Computed values

With r2SCAN+rVV10, we obtain for a gain peak (mostly the umbrella of CH3 bonded to Al) in the infrared difference spectrum (after less before, reacting groups only, field normal to the surface, 20 cm-1 line width) of the step O-SiMe3* + AlMe2(OiPr) → O-AlMe(OiPr)* + SiMe4 (earlier: SiMe3(NMe2) binds at O-H and loses NMe2 as HNMe2) on Q³ α-cristobalite SiO2(101) surface (4.9 SiOH nm⁻²) (1.6 nm² surface cell) (remark: not checked against measurements; the product may have lower forms) an IR intensity gain per cell, expressed as a single line of equal peak height of 18 km/mol.

Calculations on diffusion of the pair of substitutional Cl and a vacancy on N sites along the Σ7 (21-30) twin boundary in WC-type TaN with GGA-PBEsol (remark: not checked against measurements; not relaxed in its magnetic state) yield a ΔE_seg (reference: same defect in bulk TaN, negative = segregation favored) of -5.19 eV.